Calculated properties

Crystal, Functional, Energy from the start [eV]
"Si: silicon with 1 Ge and 1 Sb added, and 3 Si removed, in charge state −1, structure 6b805d", PBEsol, -0.79